DFT results

Within HSE06, monoclinic silver indium molybdenum oxide AgInMo2O8 in C2/c is found to have a magnetic moment per atom of 0.00 μ_B/atom.